SnCdZn$_2$O$_4$ (P4mm, tetragonal) was studied in MACE-MPA-0 (machine-learned potential), where its volume equals 16.1 Å^3/atom.
Ge5S2Se3 (C2/m) (at 1.5 GPa) was studied in r2SCAN+rVV10, where its volume equals 20.5 Å^3/atom.